First-principles data

At the r2SCAN+rVV10 level, orthorhombic SrGa2Te4 [Cccm, #66] shows a bulk modulus B_0 of 28 GPa. According to r²SCAN, orthorhombic ZrRu3O8 [Immm, #71] has a shear modulus of elasticity of 93 GPa and a Young's modulus of 246 GPa. According to RPA, on RPBE's structures, the (10-14) surface of HfTiC2 [R-3m] has a ΔE_ads of CO at the RPA level of -0.89 eV. At the HSE06 level, orthorhombic K2BeSe2 [Ibam, #72] shows a theoretical energy gap of 3.77 eV. According to HSE06, tetragonal Cd4BeTe5 [I-4, #82] has a theoretical direct band gap of 1.98 eV and a theoretical E_gap with SO coupling of 1.68 eV. At the r2SCAN+rVV10 level, tetragonal CuIn3P2Te2 [P-4m2, #115] shows a formation energy from the elements of -0.33 eV per atom. At the a learned potential, on slabs that it relaxed and DFT didn't level, orthorhombic Ca2HfO4 [Pbam, #55] shows a ⟨γ⟩_Wulff (MLIP-relaxed slabs, not DFT-relaxed) of 1.35 J/m^2, a relative area of the predominant {hkl} family on the equilibrium crystal shape (ECS), from MLIP-optimized slabs without DFT reoptimization of 32 %, a flatness of the equilibrium crystal shape from slabs relaxed with a machine-learning potential rather than DFT of 1.01, an elongation of the equilibrium crystal shape from slabs relaxed with a machine-learned potential rather than DFT of 1.26 and a Wulff shape sphericity (MLIP-relaxed slabs, no DFT relaxation) of 0.92. According to r2SCAN+rVV10, 2H-CuAlO2 [P63/mmc] has a shear modulus of elasticity of 89 GPa and a Young's modulus of 231 GPa. At the r2SCAN+rVV10 level, the (553) surface of (NH4)2PtCl6 [Fm-3m] (remark: perhaps lowered by a distortion) shows a surface energy per unit area of 0.21 J/m^2. At the PBEsol level, a (001)-oriented surface of tetragonal In2AsSe [P4/mmm, #123] shows a surface energy per unit area of 0.38 J/m^2. According to HSE06+MBD-FI (on r2SCAN+D4's structures), orthorhombic NbTe3 [Cmcm, #63] (scheme: MBD-FI, parts: layers) has a HSE06+MBD-FI exfoliation energy of 30.5 meV/Å². According to r²SCAN, rhombohedral RbYS2 [R-3m, #166] has a shear modulus of elasticity of 29 GPa and a Young's modulus of 72 GPa.